Task: estimate the DFT (r2SCAN) result for BaCa$_2$MgCu (P4/mmm).
Answer: zz component of the Cu electric-field-gradient tensor in its principal axis system -4.88 ×10²¹ V/m², Cu quadrupolar asymmetry parameter η$_Q$ 0.00, abs(C$_Q$) for Cu 26.0 MHz and frequency of the uppermost Cu NQR line 13.0 MHz

Task: estimate the DFT (r2SCAN) result for Na3U2TiS6 (C2/m).
Answer: zz component of the Ti electric-field-gradient tensor in its principal axis system -3.28 ×10²¹ V/m², Ti quadrupolar asymmetry parameter η$_Q$ 0.04, abs(C$_Q$) for Ti 19.6 MHz and frequency of the uppermost Ti NQR line 4.20 MHz

Q: What does r²SCAN+rVV10 give for Cs$_2$InI$_5$ (I4mm)?
A: The zz component of the Cs electric-field-gradient tensor in its principal axis system is 1.87 ×10²¹ V/m², the Cs quadrupolar asymmetry parameter η$_Q$ is 0.76, the abs(C$_Q$) for Cs is 0.155 MHz, the frequency of the uppermost Cs NQR line is 0.031 MHz, the zz component of the In electric-field-gradient tensor in its principal axis system is 3.85 ×10²¹ V/m² and the In quadrupolar asymmetry parameter η$_Q$ is 0.00.

Task: estimate the r²SCAN+rVV10 result for Fr2LiEuCl6 (Fm-3m).
Answer: zz component of the Fr electric-field-gradient tensor in its principal axis system -0.50 ×10²¹ V/m², Fr quadrupolar asymmetry parameter η$_Q$ 0.00, zz component of the Li electric-field-gradient tensor in its principal axis system 0.00 ×10²¹ V/m², zz component of the Cl electric-field-gradient tensor in its principal axis system 4.53 ×10²¹ V/m², Cl quadrupolar asymmetry parameter η$_Q$ 0.17 and abs(C$_Q$) for Cl 8.95 MHz

Task: estimate the r²SCAN+rVV10 result for AgGa4Te7 (Pmn21).
Answer: zz component of the Ag electric-field-gradient tensor in its principal axis system 14.7 ×10²¹ V/m² and Ag quadrupolar asymmetry parameter η$_Q$ 0.14

Task: estimate the r²SCAN+U result for YNiF5 (C2/c).
Answer: zz component of the Y electric-field-gradient tensor in its principal axis system -7.57 ×10²¹ V/m², Y quadrupolar asymmetry parameter η$_Q$ 0.21, zz component of the Ni electric-field-gradient tensor in its principal axis system -4.03 ×10²¹ V/m², Ni quadrupolar asymmetry parameter η$_Q$ 0.78, abs(C$_Q$) for Ni 15.8 MHz and frequency of the uppermost Ni NQR line 8.67 MHz

Task: estimate the DFT (r2SCAN) result for YPt$_2$Ge (Pnma).
Answer: zz component of the Y electric-field-gradient tensor in its principal axis system -5.26 ×10²¹ V/m², Y quadrupolar asymmetry parameter η$_Q$ 0.34, zz component of the Ge electric-field-gradient tensor in its principal axis system 4.89 ×10²¹ V/m², Ge quadrupolar asymmetry parameter η$_Q$ 0.28, abs(C$_Q$) for Ge 23.2 MHz and frequency of the uppermost Ge NQR line 3.84 MHz

Task: estimate the DFT (r2SCAN) result for Sr6RhPd2 (P21/c).
Answer: zz component of the Rh electric-field-gradient tensor in its principal axis system -1.45 ×10²¹ V/m², Rh quadrupolar asymmetry parameter η$_Q$ 0.98, zz component of the Pd electric-field-gradient tensor in its principal axis system -3.75 ×10²¹ V/m², Pd quadrupolar asymmetry parameter η$_Q$ 0.98, abs(C$_Q$) for Pd 59.9 MHz and frequency of the uppermost Pd NQR line 15.9 MHz